Computed values

formula	symmetry	case	functional	remark	highest zone-center phonon [cm⁻¹]
L10 FePt	P4/mmm, #123	+1.5% biaxial strain parallel to (001)	DFT (PBEsol)	without LO-TO splitting	237